Calculated properties

Ga2Al4P3As3 (#156)
functional: rev-vdW-DF2
theoretical bandgap: 1.17 eV

zinc-blende ZnSe (F-43m)
functional: DFT-HSE06
theoretical bandgap: 2.44 eV
measured: band gap 2.6 eV (cubic)

RuO2 (P42/mnm), +3% biaxial strain in the (110) plane, other dimensions held
functional: DFT-r2SCAN
remark: without LO-TO splitting
highest-frequency Γ mode without LO–TO splitting: 656 cm⁻¹
measured: unstrained RuO2 (rutile, P42/mnm): highest zone-centre phonon 716 cm⁻¹ (single crystal, B2g, highest of Raman-active modes only, Raman scattering)

Rb2AlH5 (#123)
functional: GW (G0W0 from r2SCAN)
theoretical bandgap: 4.64 eV

CaHfSiO5 (C2/c)
functional: r2SCAN+D3(BJ)-ATM
theoretical bandgap: 5.59 eV

CdCo3O4 (#166)
functional: DFT-PBEsol
remark: not the ground state
ΔHf: -0.62 eV atom⁻¹

Na2TlCl3 (#71)
functional: DFT-HSE06
B0: 21 GPa

indium(I) chloride (#63), +0.75% biaxial strain parallel to (001)
functional: DFT-r2SCAN
distance from Cl to its farthest first-shell neighbor: 3.151 Å
out-of-plane strain ε⊥ for the (001) orientation: -0.775 %

Cs2KIrH6 (#225)
functional: DFT-PBEsol
remark: without LO-TO splitting
highest-frequency Γ mode without LO–TO splitting: 1999 cm⁻¹

Pt3Ni3Ge2Si (#189)
functional: MACE-MPA-0 (machine-learned potential)
volume per atom: 13.6 Å3/atom

Sn3PtS6Se2 (P3m1), -2.4% uniaxial strain along [11-20]
functional: r2SCAN+D3(BJ)
volume per atom: 22.6 Å3/atom

In2GeBi2 (#12)
functional: DFT-PBEsol
average distance from the Ge site to its 9 nearest neighbors: 3.230 Å